DFT results

With r2SCAN, we obtain for a niobium-for-silicon substitution (NbSi) in zinc-blende GeSi [F-43m] (ordered model, charge -1, 2 unpaired electrons) a Nb displacement from the ideal lattice site of 0.01 angstrom.

Calculations on Nb on C's site in C [Fd-3m] (charge -1, 2 unpaired electrons) with r2SCAN yield a Nb displacement from the ideal lattice site of 0.00 angstrom.